First-principles data

crystal	space group	case	functional	4ph share of the total scattering rate of heat-carrying phonons at 300 K (phonon BTE with an ML potential, mass substitution on one element) [%]	mean free path Λ_50 at which the normalized cumulative κ_lat reaches 0.5 (BTE with an ML potential, one element's mass modified, T = 300 K) [nm]	a-axis phonon thermal conductivity κ_ph at T = 300 K (Boltzmann transport, machine-learned force field, one element's mass artificially changed) [W/m-K]	b-axis lattice thermal conductivity κ_lat at 300 K with mass substitution on one element (machine-learned interatomic potential, phonon BTE) [W/m-K]	c-axis lattice thermal conductivity κ_l at T = 300 K from Boltzmann transport with a machine-learning force field (MLFF) and a modified mass for one atomic species [W/m-K]
tetragonal copper zinc gallium sulfide (CuZn₆GaS₈)	P-42m, No. 111	temperature: 300, mass of: S, mass: 9.0	Boltzmann equation in PET-MAD, on a structure that the potential relaxed and DFT didn't, with S's mass set to 9	19.1	261.2	16.15	16.15	18.25
monoclinic calcium gadolinium thorium arsenide (CaGd₂ThAs₄)	P2/c, No. 13	temperature: 300, mass of: Ca, mass: 173.0	Boltzmann equation in PET-OMat, on a structure that the potential relaxed and DFT didn't, with Ca's mass set to 173	5.9	49.1	5.91	6.17	6.48